Calculated properties

crystal & system & theory & remark & result \\
\hline
amorphous SiO2 film surface with an areal OH density of 4.1/nm² & reaction MeSO3H → O3SMe* + H* (by O-H scission, opening one of the surface's Si-O bonds; MeSO3H = methanesulfonic acid), supercell area 1.45 nm², p_gas = 10 Pa & transition-state theory on ωB97M-V//r²SCAN+rVV10 & r2SCAN+rVV10 missed its lab check on sticking probabilities; a lower path may exist; one patch of a glass that a learned potential made; the slab has a lower form; with estimated vibrations & lg(k/s⁻¹) for the reaction starting from the adsorbed state, 250 °C -1.3 \\
amorphous Si3N4, surface groups: 4.3 NH2/nm² + 4.3 NH/nm² & reaction MoOF4 → MoOF3* + F* at a full inhibitor layer of acetylacetone (enol) (bound by Hacac + NH2* → C5H7O2* + NH3; 3.4 per nm²), less one molecule per cell,, supercell area 1.16 nm², p_gas = 10 Pa & transition-state theory on HSE06-D3(BJ)//r²SCAN+rVV10 & not checked against measurements; an unconfirmed saddle; its edge-sharing tetrahedra may be unusually reactive; one patch of a glass that a learned potential made; other bonds change too; the slab has a lower form; with estimated vibrations & lg(k/s⁻¹) for the reaction starting from the adsorbed state, 400 °C -4.9 \\